{"compound": "Zr₂Ti₃Si₄", "space_group": "P2₁/c", "system": "(010) surface plane, 6.8 Å film", "method": "r²SCAN+SOC", "work function Φ [eV]": 3.20}
{"compound": "CsCaSbBr6", "space_group": "P312", "method": "DFT-r2SCAN", "calculated largest eigenvalue gap in the neighborhood of the Fermi level [eV]": 3.421, "calculated highest occupied to lowest unoccupied eigenvalue gap [eV]": 3.421}
{"compound": "CrFeCo₂", "space_group": "P4/mmm", "system": "V_{Cr}⁰ center, 32-atom cell, from the pure elements", "method": "DFT-PBEsol", "remark": "doubtful", "E_form [eV]": 2.26}
{"compound": "LaAgInGa", "space_group": "F-43m", "system": "(110) surface plane, 5.0 Å film", "method": "DFT-HSE06", "remark": "doubtful: the gap is so narrow that the bands may be crossed or inverted", "calculated direct gap E_g,dir [eV]": 0.107}